1. Al5Pd [I4/mcm], neutral missing Pd atom (VPd), 48-atom cell: HSE near-Fermi-level density of states (DOS, window half-width ≈ 0.4 eV) 0.249 states/eV per atom
2. AlZn4Cu3Y2 [P-4m2], neutral Al self-interstitial (Al_i), 40-atom cell, from the pure elements: GGA-PBEsol (remark: doubtful: it relaxed to a cell whose proportions differ from the given one's by over 8%) E_f 0.48 eV